crystal, symmetry, system, method, electronic DOS in a window of about ±0.4 eV centered on the Fermi energy [states/eV per atom], spin polarisation of the electronic states near the Fermi level [%], largest atomic spin magnetic moment [μ_B]
Ti₄CoAg₈Al₃, "P4/mmm, #123", at a pressure of 8 GPa, HSEsol, 0.372, 7.73, 2.011